DFT results

r2SCAN+rVV10 gives the band of the bend of OH bonded to Hf (mixed with the torsion of OH bonded to Si; one mode per cell) at the reacting site after the step Hf-O-H* + ZrCl4 → Hf-O-ZrCl3* + HCl (earlier: HfCl4 binds at O-H and loses Cl as HCl, then H2O replaces the grafted group's Cl with OH, releasing HCl (three times)) on alpha-cristobalite SiO$_{2}$ (101) surface carrying 4.9 × 10¹⁴ single silanols/cm² (simulation cell of 1.6 nm²) (remark: the product may have lower forms) a share of the assigned vibration in the band of 67 %.